Crystal & Symmetry & Case & Method & RPBE E$_{ads}$(N$_2$, molecular) [eV] \\
\hline
NiCaSi (1 0 1) surface & Pnma & - & RPBE & -0.23 \\
InBa$_3$O (1 1 0) surface & Pm$\bar{3}$m & - & RPBE & -0.28 \\
Co$_4$Mn$_2$Y$_3$ (1 0 3) surface & I4$_1$/amd & - & RPBE & -1.22 \\
YThSi2 & C2/c & (001) surface & RPBE & -0.64 \\
InNi$_2$Nd$_2$ (0 1 0) surface & Cmmm & - & RPBE & -0.52 \\
ThCr2Si2-type Co$_2$P$_2$Sm(001) surface & - & - & RPBE & -0.57 \\